Computed values

MEAM (force field) predicts that the (0 0 1) face of orthorhombic MoPt₂ (Immm) (8.3 Å slab) has a surface energy of 2.64 J/m². DFT-PBE predicts that the (101̄0) face of trigonal AuCuGe₂ (P3̄m1) (10.3 Å slab) has a surface energy of 0.63 J/m².